Calculated properties

Calculations on BiInTeSe2 (P63mc) with HSE06 with spin-orbit coupling yield a share of the valence edge's spins on one axis in HSE06 of 50 %, a spin splitting at the valence edge in HSE06 of 113 meV, a Rashba coefficient of the valence edge in HSE06 of 1.70 eV Å, an overall share of the valence edge's spins on one axis in HSE06 of 50 % and a valley splitting of the valence edge in HSE06 of 0.000 meV.